First-principles data

Crystal	Symmetry	Case	Method	Cleavage energy Ecl [J/m2]
Bi2 Ga2 Sb2 Te9	C2/m	sheet, 1L	rVV10	0.44
HgPH3	P21/m	sheet, 1 layer	rVV10	0.28